Computed values

Compound & Space group & Method & States at the Fermi level [per eV per atom] \\
\hline
Ni7IrZn4 & P-1 & DFT (r2SCAN) & 0.75 \\
rhombohedral B6 Co12 Nd1 & R$\bar{3}$m & DFT (r2SCAN) & 0.55 \\
tetragonal Er5 Ge10 Rh4 & P4/mbm & DFT (r2SCAN) & 0.34 \\
Ti3V13 & Amm2 & DFT (r2SCAN) & 1.18 \\
monoclinic Hf1 Te4 Ti2 & C2/m & r2SCAN+rVV10 & 0.40 \\
orthorhombic Nb1 Ni1 Ta1 & Fddd & DFT (r2SCAN) & 1.15 \\
cubic As7 Mg6 Ni16 & Fm$\bar{3}$m & DFT (r2SCAN) & 0.42 \\
rhombohedral Al1 Fe3 Sc2 & R$\bar{3}$m & DFT (r2SCAN) & 0.61 \\
tetragonal Nb5 Ta4 V1 & P4/mmm & DFT (r2SCAN) & 1.28 \\
Ta3Pt2N & P4132 & DFT (r2SCAN) & 0.55 \\
hexagonal Bi2 Cr3 O8 & P6$_{3}$mc & r2SCAN+U & 0.21 \\
orthorhombic Nb5 Ru6 Sn1 & Immm & DFT (r2SCAN) & 0.84 \\